| crystal | symmetry | case | functional | remark | result |
|---|---|---|---|---|---|
| KRh$_2$P$_2$(101) slab | I4/mmm | P-terminated, with Rh beneath | r²SCAN | - | specific surface energy 1.03 J m-2 |
| ferroelectric orthorhombic HfO$_2$ | - | Al substituting for Hf next to Sc substituting for Hf | PBE0 | the host may rearrange around Al_Hf–Sc_Hf(0) | E$_b$ (energy released on pairing) for $\mathrm{Al_{Hf}}$ (q = 0) + $\mathrm{Sc_{Hf}}$ (q = 0) -> ($\mathrm{Al_{Hf}}$-$\mathrm{Sc_{Hf}}$) (q = 0) 1.30 eV |
| SiAsTe$_3$(0001) slab | R$\bar{3}$ | terminated by 3 Te, with Si beneath | r²SCAN+rVV10 | - | specific surface energy 0.16 J m-2 |
| V$_{0.5}$Rh$_{0.5}$O$_2$ | Pmma | random solid solution | r²SCAN+U | - | mean nearest-neighbor V–O bond distance 1.92 Å; mean nearest-neighbor Rh–O bond distance 1.98 Å |
| CdSb$_2$(100) slab | I4$_1$22 | terminated by a half layer of Cd, with Sb beneath, from the bulk band edges | HSE | - | IP 4.71 eV |
| SrGeO$_3$(001) slab | P2$_1$/c | SrO-terminated, with O beneath | r²SCAN | - | direction-averaged surface stress (tensile positive) 0.3 N/m |
| Fe$_2$AlGe | Fm$\bar{3}$m | neutral Fe vacancy, at the Fe-rich extreme | r²SCAN | - | E$_f$ (unrelaxed) -0.10 eV; Δμ$_{tot}$ 1.3 μ_B |
| Ti$_{0.75}$Zr$_{0.25}$O$_2$ | Pbca | random solid solution | r²SCAN | - | mean nearest-neighbor Ti–O bond distance 1.97 Å; mean nearest-neighbor Zr–O bond distance 2.08 Å |
| Ag4(SO4)Te | P213 | neutral Ag vacancy, site 12b at 0.03 0.1 0.29, Ag-rich | r²SCAN | - | E$_f$ (unrelaxed) 1.31 eV; Δμ$_{tot}$ 0.9 μ_B |
| alpha-Al$_2$O$_3$ | - | N substituting for O next to Zr substituting for Al | HSE | shallow levels aren't counted | lowest stable charge state -2 e |
| akimotoite (MgSiO$_3$) | - | Mg vacancy | r²SCAN with HSE06 band edges | - | (1-/2-) level relative to the valence band maximum 2.56 eV; (1-/2-) level's depth below the conduction band minimum 5.58 eV |
| Mg$_2$TiIr$_5$B$_2$(110) slab | P4/mbm | terminated by a half layer of Ti, with MgIr$_2$ beneath | r²SCAN | - | direction-averaged surface stress (tensile positive) 3.9 N/m |